Simulation summary

crystal  symmetry  system  method  remark  number density of defects degrading the 300 K lattice thermal conductivity by 10% [per cm³]  number density of defects degrading the 300 K lattice thermal conductivity by 50% [per cm³]
3C-SiC  F4̄3m  La atom occupying a Si lattice site, zero net charge, N↑ − N↓ = 1  r2SCAN + T-matrix and Boltzmann transport  this method missed its lab check; leaves out scattering by the defect's spin or reorientation; may not be converged in the phonon mesh  1.9e+18  3.2e+19